Crystal; Symmetry; System; Method; Remark; Result
Ir(111)-(2×2)-O (θ = 1/4, fcc sites); -; "surface Ir atom (bonded to H and 9 Ir, and to Si of the adsorbate; 1.1 Å below the adsorbate-free surface's top heavy atom) beside reacted SiH4 (split into SiH2 (on Ir and O) and 2 × H (on Ir)), coverage 0.98 per nm²"; r2SCAN on r2SCAN+rVV10 geometries; other products may be lower; "Bader charge on Ir in the ground state -0.49 e; Bader charge on core-ionised Ir, counting the hole's positive charge -0.61 e"
one Ir atom on free-standing pristine monolayer 1H-WSe2, at 2% biaxial tension; -; where it lands; r2SCAN+rVV10; -; "net Bader charge of Ir -0.11 e; Hirshfeld-partitioned spin magnetization on Ir 0.64 Bohr magnetons; total magnetisation 1 Bohr magnetons; nearest-neighbor Ir–Se distance 2.35 Å; nearest-neighbor Ir–W distance 2.66 Å"
scandium trialuminide (Al3Sc); Pm-3m; Ir diffusion via vacancies, on Al's site, paired with a vacancy of Al; r2SCAN meta-GGA; -; "Bader charge on Ir at the saddle point -3.37 e; Ir magnetic moment at the saddle point 0.0 Bohr magnetons; relaxation volume at the saddle point 0.9 Å^3; minimum Ir-Al distance at the transition state 2.44 Å; minimum Ir-Sc distance at the transition state 2.93 Å"
Ir_Ta substitutional defect in amorphous Ta4N5; -; mean over sites; r2SCAN meta-GGA; a learned potential made the glass; "net Bader charge of Ir -0.09 e; Bader region volume of the Ir atom 18.7 Å^3; magnetic moment per Ir atom 0.0 Bohr magnetons; shortest Ir–X distance (X = any atom) 2.04 Å"